## SrCa5 (C2/m), (100) surface, 13.0 Å film
DFT-r2SCAN results
DOS near EF (about ±0.2 eV): 1.391 states/eV per atom

## YSeH (P-6m2), Hf substitutional on Y, +0.5% biaxial strain in the (0001) plane (indexed on the ordered cell), 1 in 8
DFT-PBE results
unit cell dimension a: 3.863 angstrom
length of lattice vector c: 3.860 angstrom
avg. dopant–NN distance (3 neighbors): 2.018 angstrom
atomic volume change ΔΩ/Ω0: -1.261 %

## chromium dioxide, (100) thin film, ~9 Å thick, outermost O replaced by Se
DFT-PBEsol results
WF: 5.36 eV

## La4Y2O9 (P3m1), Ba substitutional on La (site 3 of 4), 1-in-12 replacement
DFT-PBE results
substitution energy E_sub: 4.21 eV